Simulation summary

revPBE+D3(BJ) run on SiO2 (C2) finished: electron effective mass m* = 1.78 mₑ; vs lab value: SiO2 (amorphous): electron mass = 0.5 m_e (film, tunnelling effective mass, thermally grown thin oxide, Fowler-Nordheim tunnelling)
DFT-PBEsol run on Hf2Ti2AlN3 (P-3m1), at 4 GPa finished: relative volume variation = -1.846 %
HSE06@PBE run on AlGaPAs (Pmc21), at 1.5 GPa finished: calculated direct gap Eg,dir = 2.040 eV
DFT-PBEsol run on Al2AsSb (C222), uniaxial strain ∥ [100]: -4.5% finished: strain energy = 9.510 meV atom⁻¹, uniaxial stress (+ tensile, − compressive) = -2.437 GPa
r2SCAN+D3(BJ) run on CdZnCl2Br2 (Cm), +3% biaxial strain in the (100) plane, other dimensions held finished: electron effective mass m* = 0.34 mₑ
PET-OMAD-S (machine-learned potential) run on orthorhombic FeS2 finished: bulk modulus = 163 GPa; vs lab value: bulk modulus = 146.5 GPa (marcasite, 298 K, DAC XRD compression)
DFT-PBEsol run on HfSiO4 (I41md), fixed HfTiO4 cell finished: calculated direct gap Eg,dir = 2.676 eV
DFT (LDA) run on Hf2Li (I4/mmm) finished: DOS within ~0.2 eV of EF = 0.565 states/eV per atom, Fermi-surface average of vF = 4.246 10⁵ m/s
revPBE run on Si2GeSn (P-4m2), biaxially strained by +1% in the (001) plane (remark: doubtful: the gap is so narrow that the bands may be crossed or inverted) finished: calculated direct gap Eg,dir = 0.110 eV
PBE+U run on Eu2Cu4GeSi3 (P4mm) finished: net magnetization = 0.00 μB/atom
DFT-PBE run on Ru4CuAl5 (P-6m2), fixed Ag4CuAl5 cell finished: DOS within ~0.2 eV of EF = 0.690 states/eV per atom
DFT-PBEsol run on Mn2NiGaN (P4/mmm), [001], [100] shear strain component = +1.8% finished: average nearest-neighbor distance = 2.022 Å, shortest N–neighbor distance in the first coordination shell = 1.857 Å, distance from N to its farthest first-shell neighbor = 1.913 Å